Simulation summary

Task: estimate the HSE result for Y<sub>2</sub>ScAlN<sub>4</sub> (yttrium scandium aluminum nitride) (R-3m, rhombohedral).
Answer: computed E<sub>g</sub>^dir 2.370 eV

Task: estimate the LDA (VWN) result for a sheet of CuBr (copper bromide) (on the lattice of CuI).
Answer: direction-averaged hole mass m<sub>h</sub> (harmonic mean) 1.869 mₑ